Crystal	System	Method	Remark	Arrhenius activation energy of the surface reaction starting from the adsorbed state at 250 °C [eV]	log10[k(250 °C)/s⁻¹] for the adsorbed precursor state reacting	Common logarithm of the rate coefficient for the reverse process (per second) at 250 °C	Base-10 logarithm of the reactive sticking coefficient, 250 °C
amorphous HfO2 film surface with an areal OH density of 6.7/nm²	reaction [C3H7O]* + HfCl4 → Cl* + [C3H7O]HfCl3 at a full inhibitor layer of isopropanol (bound by iPrOH + OH* → C3H7O* + H2O; 5.0 per nm²), surface cell area 1.19 nm², p = 10 Pa	transition-state theory on optB88-vdW//r2SCAN+rVV10	not checked against measurements; from a constrained structure, not a true saddle; one patch of a glass that a learned potential made; other bonds change too; the top may be a constrained point on the way into the layer; with estimated vibrations	1.04	1.6	1.3	-10.1
SiO2(101) (α-cristobalite, 4.9 single SiOH/nm²)	reaction Ru(tmm)(CO)3 → Ru(tmm)(CO)2* + CO (Ru(tmm)(CO)3 = tricarbonyl(trimethylenemethane)ruthenium) at a full inhibitor layer of (dimethylamino)trimethylsilane (bound by SiMe3(NMe2) + H* → SiC3H9* + C2H7N; 2.5 per nm²), surface cell area 1.63 nm², p = 10 Pa	transition-state theory on rev-vdW-DF2//r2SCAN+rVV10	not checked against measurements; with estimated vibrations	2.72	-12.6	8.9	-27.4